We ran r2SCAN on GaN (P63mc) (wurtzite structure, in shear on (0001) along [2-1-10], other stresses relaxed) and found that its true shear stress (at 21% shear strain) is 17.0 GPa, its true shear stress (at 24.5% shear strain) is 18.5 GPa, its true shear stress (at 28% shear strain) is 19.4 GPa, its true shear stress (at 31.5% shear strain) is 19.6 GPa and its true shear stress (at 35% shear strain) is 18.9 GPa. We ran PBEsol on Au (Fm-3m) (in shear on (110) along [001], other stresses relaxed) and found that its true shear stress (at 1.4% shear strain) is 0.46 GPa, its true shear stress (at 3.5% shear strain) is 1.17 GPa and its true shear stress (at 7% shear strain) is 2.18 GPa. We ran r2SCAN on TaN (Fm-3m) (in shear on (111) along [11-2], other stresses relaxed) (remark: in r2SCAN the structure is unstable, or nearly so, even before it's strained) and found that its true shear stress (at 1.4% shear strain) is 1.45 GPa, its true shear stress (at 3.5% shear strain) is 3.75 GPa, its true shear stress (at 7% shear strain) is 6.80 GPa, its true shear stress (at 8.8% shear strain) is 8.10 GPa, its true shear stress (at 9.6% shear strain) is 7.97 GPa and its true shear stress (at 10.5% shear strain) is 7.10 GPa. We ran PBEsol on AlN (P6₃mc) (wurtzite structure, under a constant hydrostatic pressure of 8 GPa, in shear on (0001) along [1-100], other stresses relaxed, stress and strain counted from the hydrostatic state) and found that its true shear stress (at 1.4% shear strain) is 1.59 GPa, its true shear stress (at 3.5% shear strain) is 3.93 GPa, its true shear stress (at 7% shear strain) is 7.60 GPa, its true shear stress (at 10.5% shear strain) is 10.8 GPa, its true shear stress (at 14% shear strain) is 13.5 GPa and its true shear stress (at 17.5% shear strain) is 15.5 GPa. When TiN (Fm-3m) (in shear on (001) along [100], other stresses relaxed) is calculated with r2SCAN, the true shear stress (at 21% shear strain) is 34.3 GPa, the true shear stress (at 24.5% shear strain) is 37.5 GPa, the true shear stress (at 28% shear strain) is 39.0 GPa, the true shear stress (at 31.5% shear strain) is 38.2 GPa and the true shear stress (at 35% shear strain) is 34.5 GPa. When an ordered alloy with carbon at a site fraction x = 1/8 on the indium sublattice of InP (F-43m) (neutral In7CP8 cell of symmetry F-43m, in shear on (111) along [11-2], other stresses relaxed) is calculated with RPBE, the true shear stress (at 21% shear strain) is 2.53 GPa, the true shear stress (at 22.8% shear strain) is 2.48 GPa and the true shear stress (at 24.5% shear strain) is 2.04 GPa. We ran r2SCAN on CaF2 (Fm-3m) (fluorite-type structure, in shear on (001) along [110], other stresses relaxed) (remark: past the first instability in r2SCAN) and found that its true shear stress (at 21% shear strain) is 5.96 GPa, its true shear stress (at 24.5% shear strain) is 6.31 GPa, its true shear stress (at 26.1% shear strain) is 6.32 GPa, its true shear stress (at 28% shear strain) is 6.29 GPa and its true shear stress (at 31.5% shear strain) is 5.92 GPa. When Ru (P6₃/mmc) (in shear on (0001) along [1-100], other stresses relaxed) is calculated with PBEsol, the true shear stress (at 1.4% shear strain) is 2.88 GPa, the true shear stress (at 3.5% shear strain) is 7.10 GPa, the true shear stress (at 7% shear strain) is 13.4 GPa, the true shear stress (at 10.5% shear strain) is 17.5 GPa, the true shear stress (at 12.2% shear strain) is 18.5 GPa and the true shear stress (at 14% shear strain) is 18.2 GPa. When LiTaO₃ (R3c) (LiNbO3-type structure, in shear on (01-12) along [0-111], other stresses relaxed) is calculated with PBEsol, the true shear stress (at 19.2% shear strain) is 13.1 GPa and the true shear stress (at 21% shear strain) is 8.92 GPa. We ran PBEsol on SiC (P63mc) (4H polytype, in shear on (11-22) along [11-2-3], other stresses relaxed) and found that its true shear stress (at 31.5% shear strain) is 45.9 GPa. When SiO₂ (P3₁21) (α-quartz structure, in shear on (0001) along [-12-10], other stresses relaxed) is calculated with r2SCAN (remark: the indices depend on the axes' setting, which may be turned 180° about c from the usual one; past the peak, where the crystal may have given way; past the first instability in r2SCAN), the true shear stress (at 14.9% shear strain) is 7.18 GPa. When MgO (Fm-3m) (in shear on (111) along [1-10], other stresses relaxed) is calculated with r2SCAN (remark: past the first instability in r2SCAN), the true shear stress (at 17.5% shear strain) is 17.0 GPa, the true shear stress (at 21% shear strain) is 18.4 GPa, the true shear stress (at 24.5% shear strain) is 19.1 GPa, the true shear stress (at 26.2% shear strain) is 19.2 GPa, the true shear stress (at 28% shear strain) is 19.1 GPa and the true shear stress (at 31.5% shear strain) is 18.6 GPa. When BaTiO₃ (P4mm) (tetragonal perovskite structure, in shear on (001) along [010], other stresses relaxed) is calculated with PBEsol (remark: in r2SCAN the structure is unstable, or nearly so, even before it's strained), the true shear stress (at 1.4% shear strain) is 1.13 GPa, the true shear stress (at 1.92% shear strain) is 1.70 GPa, the true shear stress (at 2.4% shear strain) is 2.27 GPa, the true shear stress (at 3.5% shear strain) is 3.37 GPa, the true shear stress (at 7% shear strain) is 6.73 GPa and the true shear stress (at 10.5% shear strain) is 9.29 GPa. When ZrB₂ (P6/mmm) (AlB2-type structure, in shear on (10-11) along [-12-10], other stresses relaxed) is calculated with RPBE, the true shear stress (at 21% shear strain) is 39.8 GPa, the true shear stress (at 24.5% shear strain) is 42.5 GPa, the true shear stress (at 26.7% shear strain) is 43.4 GPa, the true shear stress (at 27.4% shear strain) is 43.5 GPa, the true shear stress (at 28% shear strain) is 43.5 GPa and the true shear stress (at 28.9% shear strain) is 42.6 GPa. When Rh (Fm-3m) (in shear on (001) along [100], other stresses relaxed) is calculated with PBEsol, the true shear stress (at 1.4% shear strain) is 3.00 GPa, the true shear stress (at 3.5% shear strain) is 7.36 GPa, the true shear stress (at 7% shear strain) is 14.0 GPa, the true shear stress (at 10.5% shear strain) is 18.8 GPa, the true shear stress (at 12.2% shear strain) is 20.1 GPa and the true shear stress (at 14% shear strain) is 20.8 GPa. We ran RPBE on Ge (Fd-3m) (under a constant hydrostatic pressure of 8 GPa, in shear on (111) along [11-2], other stresses relaxed, stress and strain counted from the hydrostatic state) and found that its true shear stress (at 21% shear strain) is 4.47 GPa and its true shear stress (at 24.5% shear strain) is 4.32 GPa. We ran RPBE on Mo (Im-3m) (in shear on (112) along [11-1], other stresses relaxed) and found that its true shear stress (at 21% shear strain) is 16.6 GPa and its true shear stress (at 24.5% shear strain) is 17.9 GPa. We ran r2SCAN on RuAl (Pm-3m) (in shear on (001) along [100], other stresses relaxed) (remark: past the first instability in r2SCAN) and found that its true shear stress (at 17.5% shear strain) is 19.7 GPa, its true shear stress (at 21% shear strain) is 21.8 GPa, its true shear stress (at 24.5% shear strain) is 23.4 GPa, its true shear stress (at 28% shear strain) is 23.7 GPa and its true shear stress (at 31.5% shear strain) is 23.1 GPa. When Cu (Fm-3m) (in shear on (001) along [110], other stresses relaxed) is calculated with r2SCAN (remark: past the first instability in r2SCAN), the true shear stress (at 17.5% shear strain) is 10.0 GPa, the true shear stress (at 21% shear strain) is 10.3 GPa, the true shear stress (at 24.5% shear strain) is 10.3 GPa and the true shear stress (at 28% shear strain) is 9.83 GPa. We ran PBEsol on Ir (Fm-3m) (in shear on (110) along [1-10], other stresses relaxed) (remark: past the first instability in r2SCAN) and found that its true shear stress (at 29.8% shear strain) is 32.5 GPa and its true shear stress (at 31.5% shear strain) is 30.7 GPa. When LiNbO₃ (R3c) (LiNbO3-type structure, in shear on (0001) along [2-1-10], other stresses relaxed) is calculated with RPBE, the true shear stress (at 1.4% shear strain) is 0.37 GPa, the true shear stress (at 3.5% shear strain) is 1.00 GPa, the true shear stress (at 7% shear strain) is 2.16 GPa, the true shear stress (at 8.8% shear strain) is 2.56 GPa, the true shear stress (at 10.5% shear strain) is 2.68 GPa and the true shear stress (at 11.4% shear strain) is 2.62 GPa. We ran PBEsol on CoSi2 (Fm-3m) (fluorite-type structure, in shear on (001) along [100], other stresses relaxed) (remark: past the first instability in r2SCAN) and found that its true shear stress (at 10.5% shear strain) is 7.00 GPa, its true shear stress (at 12.2% shear strain) is 7.38 GPa, its true shear stress (at 14% shear strain) is 7.56 GPa, its true shear stress (at 14.9% shear strain) is 7.61 GPa, its true shear stress (at 15.8% shear strain) is 7.71 GPa and its true shear stress (at 17.5% shear strain) is 8.09 GPa. We ran PBEsol on WSi₂ (I4/mmm) (C11b structure, in shear on (110) along [1-11], other stresses relaxed) and found that its true shear stress (at 21% shear strain) is 28.0 GPa, its true shear stress (at 24.5% shear strain) is 28.6 GPa and its true shear stress (at 28% shear strain) is 27.8 GPa. We ran r2SCAN on W (Im-3m) (in shear on (001) along [100], other stresses relaxed) and found that its true shear stress (at 21% shear strain) is 28.7 GPa, its true shear stress (at 23.7% shear strain) is 30.1 GPa, its true shear stress (at 24.5% shear strain) is 30.3 GPa, its true shear stress (at 25.4% shear strain) is 29.9 GPa, its true shear stress (at 26.2% shear strain) is 27.1 GPa and its true shear stress (at 28% shear strain) is 11.9 GPa. When TiSi₂ (Fddd) (C54 structure, axes b < a < c, in shear on (011) along [01-1], other stresses relaxed) is calculated with r2SCAN, the true shear stress (at 1.4% shear strain) is 2.00 GPa, the true shear stress (at 3.5% shear strain) is 4.89 GPa, the true shear stress (at 7% shear strain) is 9.29 GPa, the true shear stress (at 10.5% shear strain) is 13.6 GPa, the true shear stress (at 14% shear strain) is 17.4 GPa and the true shear stress (at 17.5% shear strain) is 20.1 GPa. When Si (Fd-3m) (under a constant hydrostatic pressure of 4 GPa, in shear on (111) along [11-2], other stresses relaxed, stress and strain counted from the hydrostatic state) is calculated with r2SCAN, the true shear stress (at 42% shear strain) is 8.23 GPa. When an ordered alloy with boron at a site fraction x = 1/8 on the gallium sublattice of GaAs (F-43m) (neutral Ga7BAs8 cell of symmetry F-43m, in shear on (111) along [11-2], other stresses relaxed) is calculated with RPBE, the true shear stress (at 21% shear strain) is 4.94 GPa, the true shear stress (at 24.5% shear strain) is 5.19 GPa, the true shear stress (at 28% shear strain) is 5.32 GPa, the true shear stress (at 31.5% shear strain) is 5.29 GPa and the true shear stress (at 35% shear strain) is 3.93 GPa. We ran PBEsol on Al (Fm-3m) (in shear on (001) along [110], other stresses relaxed) (remark: past the first instability in r2SCAN) and found that its true shear stress (at 21% shear strain) is 5.34 GPa, its true shear stress (at 24.5% shear strain) is 5.29 GPa and its true shear stress (at 28% shear strain) is 4.99 GPa. We ran PBEsol on Ni (Fm-3m) (in shear on (111) along [11-2], other stresses relaxed) and found that its true shear stress (at 15.8% shear strain) is 6.07 GPa and its true shear stress (at 17.5% shear strain) is 5.86 GPa. When Si3N4 (P63/m) (β-Si3N4-type structure, in shear on (0001) along [-12-10], other stresses relaxed) is calculated with RPBE, the true shear stress (at 21% shear strain) is 20.0 GPa, the true shear stress (at 24.5% shear strain) is 23.3 GPa, the true shear stress (at 26.2% shear strain) is 24.8 GPa and the true shear stress (at 28% shear strain) is 26.0 GPa. When Ga₂O₃ (C2/m) (β-gallia-type structure, axes b < c < a, β = 104°, in shear on (100) along [00-1], other stresses relaxed) is calculated with RPBE, the true shear stress (at 1.4% shear strain) is 1.03 GPa, the true shear stress (at 3.5% shear strain) is 2.54 GPa, the true shear stress (at 7% shear strain) is 5.05 GPa, the true shear stress (at 10.5% shear strain) is 7.45 GPa, the true shear stress (at 14% shear strain) is 9.68 GPa and the true shear stress (at 17.5% shear strain) is 11.2 GPa. We ran r2SCAN on Fe (Im-3m) (in shear on (110) along [1-11], other stresses relaxed) (remark: functionals differ widely for this metal) and found that its true shear stress (at 19.2% shear strain) is 5.43 GPa and its true shear stress (at 21% shear strain) is 5.20 GPa.